DFT results

surface with H-Si-S-Si-Br dimer units by PBE -> combined strain and steric hindrance energy 0.39 eV per dimer, ionisation potential 5.52 eV